When a surface Ru atom (bonded to 6 Al and 4 Ru, and to S of the adsorbate; 0.1 Å above the adsorbate-free surface's top heavy atom; one of 2 alike) beside intact adsorbed BuSH on clean RuAl(110) surface (at a coverage of 1.00/nm²) is calculated with RPBE ΔSCF on r²SCAN+rVV10 geometries (remark: its lab check passed, but had no case like this; at best metastable, as a reacted form is lower), the Ru 3d5/2 binding energy shift relative to the substrate peak is 0.20 eV.